Calculated properties

With MACE-MPA-0 (machine-learned potential), we obtain for a neutral vacant silver site in In4CuAg [I422] (pure-element reservoirs, 24-atom supercell) a formation energy of 0.25 eV.
Calculations on a neutral vacant nickel site in NiO [R-3m] (Ni-rich case, periodic cell with 28 atoms) with PBEsol yield a formation energy of -0.07 eV.
With PBEsol, we obtain for a neutral cerium antisite on the aluminum site in Al2Ce [Fd-3m] (Ce-rich case, periodic cell with 24 atoms) a formation energy of 1.10 eV.
With PBEsol, we obtain for a neutral vacant titanium site in ordered TiTa0.5Nb0.5Al6 [Pmmm] (pure-element reservoirs, 32-atom supercell) a formation energy of 2.77 eV.
With r2SCAN, we obtain for the neutral carbon self-interstitial in Sn4C3Ge [R3m] (pure-element reservoirs, 32-atom supercell) a formation energy of 2.41 eV.
With PBEsol, we obtain for a neutral vacant copper site in S-phase Al2CuMg (pure-element reservoirs, 32-atom supercell) a formation energy of 1.29 eV.
Calculations on a neutral vacant silicon site in orthorhombic tridymite (SiO2) [C2221] (Si-rich case, periodic cell with 36 atoms) with PET-OMat-S (machine-learned potential) yield a formation energy of 14.72 eV.
With PBEsol, we obtain for a neutral O interstitial in Co2Sb [P4/nmm] (24-atom cell, Co-rich) (remark: doubtful) a formation energy of 0.80 eV.
Calculations on a neutral vacant sulfur site (site 1 of 2) in Zn6S2Se3Te [P3m1] (pure-element reservoirs, 36-atom supercell) with PET-OMAD-S (machine-learned potential) yield a formation energy of 3.65 eV.
With PBE+D3(BJ), we obtain for a neutral vacant tellurium site (site 1 of 4) in SnZrTe4 [P3m1] (pure-element reservoirs, 24-atom supercell) a formation energy of 3.06 eV.
Calculations on a neutral Cu vacancy in LiYCu4 [F-43m] (24-atom cell, from the pure elements) with PBEsol yield a formation energy of 1.21 eV.
Calculations on a neutral Ga-on-In antisite in InGaNAs [R3m] (28-atom cell, from the pure elements) with PET-MAD-S 1.6 (machine-learned potential) yield a formation energy of 0.17 eV.
With MACE-MPA-0 (machine-learned potential), we obtain for the neutral lithium interstitial in WNbS2Se2 [P-6m2] (pure-element reservoirs, 24-atom supercell) (remark: doubtful: it includes the strain energy of another functional's geometry) a formation energy of -1.74 eV.
With r2SCAN+D4, we obtain for a neutral phosphorus antisite on the sulfur site in Li3PS4 [I-42m] (pure-element reservoirs, 32-atom supercell) (remark: doubtful: it includes the strain energy of another functional's geometry) a formation energy of 2.75 eV.
With WC, we obtain for the neutral hydrogen self-interstitial in ordered Cs0.25Rb0.75H [Pm-3m] (pure-element reservoirs, 32-atom supercell) (remark: doubtful: it includes the strain energy of another functional's geometry) a formation energy of 1.01 eV.
Calculations on a neutral Te vacancy (next to 1 Bi and 2 Sb) in BiSb3Se3Te3 [Pm] (40-atom cell, from the pure elements) with rev-vdW-DF2 (remark: doubtful: it includes the strain energy of another functional's geometry) yield a formation energy of 1.35 eV.
With PBE+D3(BJ), we obtain for a neutral vacant sulfur site (site 1 of 4) in WTaS4 [Cm] (pure-element reservoirs, 36-atom supercell) a formation energy of 3.56 eV.
With PET-OMat-S (machine-learned potential), we obtain for a neutral Al interstitial in GaAl7N6P2 [P1] (32-atom cell, from the pure elements) a formation energy of 2.39 eV.
With PBEsol, we obtain for the neutral helium interstitial in ordered In0.75Ga0.25P [P-43m] (pure-element reservoirs, 32-atom supercell) a formation energy of 0.64 eV.
Calculations on a neutral vacant boron site in AlB2-type CrB2 (B-rich case, periodic cell with 24 atoms) with PET-OMat-S (machine-learned potential) yield a formation energy of 0.32 eV.
Calculations on a neutral vacant selenium site in ordered CdS0.5Se0.5 [P-4m2] (pure-element reservoirs, 32-atom supercell) with PBEsol (remark: doubtful: it includes the strain energy of another functional's geometry) yield a formation energy of 2.94 eV.
Calculations on a neutral vacant gallium site (site 2 of 2) in Ga2CuAgSe4 [I-4] (pure-element reservoirs, 32-atom supercell) with PBE (remark: doubtful: it includes the strain energy of another functional's geometry) yield a formation energy of 2.39 eV.
With LDA, we obtain for a neutral vacancy (site 2 of 2) in 4H-Ge (pure-element reservoirs, 32-atom supercell) (remark: doubtful: it includes the strain energy of another functional's geometry) a formation energy of 2.60 eV.
Calculations on a neutral aluminum antisite on the iron site (13-fold site) in AlFe6AsN2 [I-42m] (pure-element reservoirs, 40-atom supercell) with PET-OMat-S (machine-learned potential) yield a formation energy of 0.53 eV.